Calculated properties

formula & symmetry & case & theory & result \\
\hline
AgZn2GaS4 & No. 121 & - & PBEsol & calculated Eg^dir 1.454 eV \\
AlBN2 & No. 7 & (010) facet, film thickness 16.9 Å & SevenNet-0 (machine-learned potential) & surface formation energy 1.8 J/m2 \\
Zr2TiGeO8 & No. 3 & bismuth incorporated on the germanium sublattice, site fraction 1/4 & HSE06 & a 5.481 Å; b 5.484 Å; c-axis lattice parameter 5.825 Å; average nearest-neighbor distance at the 6-coordinate dopant site 2.172 Å; change in cell volume per atom 3.209 % \\
Pt4AuSn & P21/m & - & r²SCAN & shortest nearest-neighbor distance 2.764 Å \\